CaMg₂(10-10) surface (P6₃/mmc, No. 194), 10.8 Å thin film | DFT-r2SCAN | surface energy per unit area: 0.70 J m-2
ordered Hf₀.₅Ti₀.₅GeSi(110) surface (F222, No. 22), 6.4 Å thin film | DFT-r2SCAN | E_vac − EF: 4.71 eV
ordered In₀.₅Ga₀.₅Se (R3m, No. 160), Cd substitutional on Ga (CdGa), 1 of 7 replaced | PBE+D3(BJ) | calculated highest occupied to lowest unoccupied eigenvalue gap: 0.000 eV
NbO₄Ti(100) surface (I-4m2, No. 119), 3.9 Å thin film | DFT-r2SCAN | average nearest-neighbor distance ⟨dNN⟩: 1.876 Å | extent of the slab's atomic coordinates along the surface normal: 2.352 Å | minimum distance between any two atoms: 1.798 Å
TiVO4 (Cmmm), (100) surface, 9.7 Å film | DFT-PBEsol | E_vac − EF: 5.93 eV
PdNi3 (Pmmm) | MACE-MPA-0 (machine-learned potential) | bulk modulus: 189 GPa
Ge3SSeTe (Cm), (010) surface, 7.9 Å film | HSE06@PBE | electron affinity (EA): 3.83 eV
InAlAsBi (Pm) | PW91 | calculated highest occupied to lowest unoccupied eigenvalue gap: 0.000 eV
CGe₃ (P6₃mc, No. 186), neutral Ge-site vacancy (VGe) (next to 1 C), 32 atoms per supercell | DFT-PBEsol | largest atomic shift in the host crystal: 0.528 Å
ordered InP₀.₅As₀.₅ (I-42d, No. 122) | DFT-PBEsol | Hill-averaged shear modulus GH: 29.81 GPa | E_Hill: 77.14 GPa | elastic stiffness c11: 88.13 GPa | elastic stiffness c12: 49.26 GPa | elastic stiffness c13: 49.42 GPa | elastic stiffness c33: 88.05 GPa
CdCl₂ (R-3m, No. 166), nanosheet, 1L nanosheet | PET-OMat-S+D3(BJ) (machine-learned potential) | cleaving energy: 0.19 J m-2
TlSe-type InTe(100) surface, 8.6 Å thin film | DFT-PBE | surface energy per unit area: 0.10 J m-2